Cl at the grain boundary of a Σ7 (321)[-111] symmetric tilt bicrystal of fcc Ir (substitutional solute on the Ir site, 1.21 atoms nm⁻²) was studied in LAK + Landauer transport (remark: the same calculation in r2SCAN missed its lab check on pure metals' clean boundaries; may not be converged), where its solute-induced increase in specific grain boundary resistance equals -0.005 fΩ m², its Sharvin-corrected specific resistance equals 0.811 fΩ m², its mean electron reflection probability equals 61.5 % and its specific Landauer conductance (per unit area) equals 0.7585 ×10¹⁵ S/m². A Ga atom (bonded to 4 O; 3.40 Å from the defect) at interstitial H (charge -1; as H on metal; nearest metals Ga at 1.6 Å, In at 2.3 Å, Zn at 2.7 Å, Ga at 3.0 Å and Ga at 3.0 Å) in a-InGaZnO4 at a low density of 4.75 g/cm³ was studied in r2SCAN (remark: such values missed their lab check; a learned potential made the glass; usually not the lowest form at this charge; includes a lasting rearrangement of the glass), where its C_Q(⁷¹Ga) equals 25.2 MHz and its asymmetry parameter η of the electric field gradient tensor equals 0.19. the gas-phase reaction MoOCl4 + B(OH)(OSiH3)2 → Mo(OB(OSiH3)2)(OH)Cl4 (second reactant: a molecular model of boron's hydroxyl; surface modeled: silica) was studied in ωB97X-D3(BJ) (ωB97X-V for some structures), where its activation entropy at 298 K and 1 bar relative to the separated reactants on the singlet surface equals -182.2 J/(mol K) and its change in zero-point energy on going from the free reactants to the singlet transition state equals -9.5 kJ/mol. Within ωB97M-V//r2SCAN+rVV10, the TMGa precursor adsorbed on a bare (110)-oriented In0.5Ga0.5As substrate (molecularly adsorbed at 0.69 per nm²) (remark: the same calculation in r2SCAN+rVV10 missed its lab check; the alloy is an ordered stand-in; at best metastable, as a reacted form is lower in r2SCAN+rVV10) is found to have an adsorption energy E_ads (negative = exothermic) of -1.02 eV. As on the In site in cubic InP (F-43m, cubic) (charge-state-specific ground-state geometry) was studied in HSE06, where its one third of the trace of the isotropic elastic dipole tensor, Tr(P)/3, in the 0 charge state (positive if the defect expands the lattice) equals 0.2 eV. titanium segregated at the Ru(0001)∥Ta-terminated WC-type TaN(0001) coincidence interface (one solute atom per 1.01 nm², with TaN strained 2.2% and 2.2% to fit a 16:13 surface-cell match at 13.9° rotation) was studied in r2SCAN (remark: this method missed its lab check; an idealized interface, with no sites tried inside the TaN; the host has moments that may be an artifact; the conductor would break within itself first), where its Rice-Wang change in work of separation per solute atom, solute on the TaN fracture surface (negative if embrittling) equals 0.81 eV and its ΔW_sep/A, solute on the TaN fracture surface equals 0.13 J m-2. gaseous Hf(OMe)4(PH3)⁻ (doublet, anion of: tetramethoxo(phosphine)hafnium) was studied in ωB97X-D3(BJ) (remark: the ion is at best metastable), where its maximum O–Hf–P valence angle equals 139 deg. Within r2SCAN, the B atom at the [1-100]-axis symmetric tilt grain boundary on the (11-23) plane of hcp Ru (solute concentration at the boundary of 1 atom/0.83 nm²) (remark: not checked against measurements; the host has moments that may be an artifact) is found to have a FS segregation energy with the solute in its most stable site on either fracture surface, interstitial site in bulk Ru as zero (negative = bound) of -2.03 eV. substitutional hydrogen on an oxygen site, H_O, in amorphous indium gallium zinc oxide (In:Ga:Zn = 1:1:4) (N = 3 sites, environment 1 In + 3 Zn, mean) was studied in HSE06 (remark: a learned potential made the glass; not checked against measurements), where its insertion energy per H into the vacancy from H2 gas, empty charge state 0, filled charge state +1, E_F = CBM (negative means favourable) equals -0.30 eV and its insertion energy per H into the vacancy from H2 gas, empty charge state +2, filled charge state +1, E_F = CBM (negative means favourable) equals -0.95 eV. Within ωB97X-D3(BJ), gaseous RhCp(CO)(N2)⁺ (doublet, cation of: carbonyl(cyclopentadienyl)(dinitrogen)rhodium) is found to have a ZPVE of 2.761 eV. the gas-phase dissociative ionization e⁻ + Et2O → OEt⁺ (rearranged) + C2H5 + 2 e⁻ (parent molecule: diethyl ether) was studied in ωB97M-V//ωB97X-D3(BJ), where its thermochemical threshold at 0 K equals 9.80 eV. Within BEEF-vdW on rescaled rev-vdW-DF2 geometries, Ga in place of one Si atom 4.4 Å below the Co/Si-terminated CoSi(100) surface (remark: the same calculation in rev-vdW-DF2 missed its lab check on pure metals; the clean slab may be magnetic) is found to have a Ga-on-Si defect formation energy E_f (chemical potentials: gas-phase GaH3 − 3/2 H2 for Ga, elemental solid for Si) of -0.55 eV.